Simulation summary

Calculations on tetragonal Cs2HfBr5I [I4mm] ((110) in-plane biaxial strain of -2%) with HSE06 yield an average volume per atom of 39.1 Å³ per atom.